Calculated properties

Formula & Symmetry & System & Theory & Remark & Surface energy per unit area [J/m^2] \\
\hline
Ti$_3$MoC$_3$(001) slab & Cmcm, no. 63 & 10.7 Å film & LDA & doubtful: it includes the strain energy of another functional's geometry & 2.18 \\
K$_2$Pd$_3$Te$_4$(001) slab & Fmmm, no. 69 & 20.2 Å film & HSE06 & - & 0.06 \\
PdAgO$_2$(100) slab & C2/m, no. 12 & 11.5 Å film & WC & doubtful: it includes the strain energy of another functional's geometry & 1.09 \\
In3Se2S2 & C2/m & (010) surface, 9.6 Å film & HSE06 & doubtful: it includes the strain energy of another functional's geometry & 0.27 \\
FrLiHgSe$_2$(100) slab & I-4m2, no. 119 & 4.4 Å film & PBEsol & - & 0.29 \\
NbCo(001) slab & Pnma, no. 62 & 7.5 Å film & PET-OMat-S (machine-learned potential) & - & 2.17 \\
HfPt$_8$(100) slab & I4/mmm, no. 139 & 8.4 Å film & r²SCAN & - & 2.25 \\
Sc3Pd2 & P4/mbm & (100) surface, 10.9 Å film & PBEsol & - & 1.56 \\
AgS2 & Pa-3 & (001) surface, 12.2 Å film & vdW-DF-cx & - & 0.51 \\
Nb$_2$MoNi(110) slab & P4/mmm, no. 123 & 9.1 Å film & MS-PBEl & doubtful: it includes the strain energy of another functional's geometry & 2.35 \\
IrCo7Ni2 & C2/m & (100) surface, 12.5 Å film & r²SCAN & - & 2.62 \\
Zr$_3$Au$_3$Cu$_2$(10-10) slab & P-62m, no. 189 & 5.9 Å film & r²SCAN+D3(BJ)-ATM & - & 2.25 \\
Sr3Zn3Ga & P-1 & (001) surface, 14.6 Å film & r²SCAN & doubtful: it includes the strain energy of another functional's geometry & 0.71 \\
Rh$_2$CoAl(110) slab & Fm-3m, no. 225 & 6.3 Å film & PBEsol+SOC & doubtful: it includes the strain energy of another functional's geometry & 2.23 \\
Sc$_3$RuPt$_2$(110) slab & P4/mmm, no. 123 & 9.3 Å film & PET-OMAD-S (machine-learned potential) & - & 1.60 \\
CoPS(010) slab & P2$_1$/c, no. 14 & 10.7 Å film & PBEsol & - & 1.71 \\
ScZnIn(10-10) slab & P-62m, no. 189 & 19.7 Å film & LDA & doubtful: it includes the strain energy of another functional's geometry & 1.53 \\
PdSbF$_6$(001) slab & Fm-3m, no. 225 & 4.2 Å film & PET-MAD-S 1.6 (machine-learned potential) & - & 0.10 \\
Ti3CoSi2 & Pnnm & (001) surface, 11.2 Å film & SevenNet-l3i5 (machine-learned potential) & - & 2.28 \\
Cs$_2$PbF$_6$(11-20) slab & P-3m1, no. 164 & 9.6 Å film & HSEsol & doubtful: it includes the strain energy of another functional's geometry & 0.23 \\
K$_2$CuVS$_4$(100) slab & Fddd, no. 70 & 6.7 Å film & PBEsol & doubtful & 0.99 \\
BaZn2Si2 & I4/mmm & (100) surface, 6.7 Å film & PET-OMAD-S (machine-learned potential) & - & 0.84 \\
Nb$_5$Mn$_4$Ru(110) slab & P4/mmm, no. 123 & 4.3 Å film & r²SCAN & doubtful & 2.13 \\
Nb$_4$AgSnC$_2$(11-20) slab & P-6m2, no. 187 & 7.9 Å film & LDA & doubtful: it includes the strain energy of another functional's geometry & 2.54 \\
Mg$_3$RhCu$_2$(10-10) slab & P-3m1, no. 164 & 7.6 Å film & PET-OMAD-S (machine-learned potential) & - & 1.21 \\
BeZn$_3$SeTe$_3$(010) slab & Cm, no. 8 & 4.1 Å film & HSE06 & - & 0.19 \\
BaFeRhAs$_2$(100) slab & I-4m2, no. 119 & 6.0 Å film & r²SCAN+rVV10 & - & 1.05 \\
Si2CGe & Fmm2 & (110) surface, 6.5 Å film & HSE06 & doubtful: it includes the strain energy of another functional's geometry & 1.29 \\
MgGa(11-20) slab & P-6m2, no. 187 & 6.3 Å film & PBEsol & - & 0.74 \\
hexagonal Gd$_2$O$_2$S(11-20) slab & - & 5.7 Å film & CHGNet 0.3.0 (machine-learned potential) & - & 0.84 \\
ScHfN(11-20) slab & P3m1, no. 156 & 8.0 Å film & r²SCAN & - & 1.96 \\
FeTi$_2$Si$_2$(100) slab & P4/mbm, no. 127 & 9.0 Å film & MACE-MPA-0 (machine-learned potential) & - & 2.50 \\